Computed values

When N on O's site in amorphous In-Ga-Zn oxide (In:Ga:Zn = 2:1:3) (at an O site originally bonded to Zn at 1.98 Å, Zn at 2.08 Å, In at 2.17 Å, In at 2.22 Å) is calculated with HISS (remark: a learned potential made the glass; not checked against measurements, and a related check on crystals missed; one site in one model), the transition level below conduction band (+1/-1) is 1.27 eV and the transition level above valence band (+1/-1) is 1.88 eV.

When the gas-phase reaction SiH3Cl → SiHCl + H2 is calculated with optB88-vdW//PBE0-D3(BJ) (remark: not checked against measurements), the reaction enthalpy at 298 K is 178.8 kJ/mol.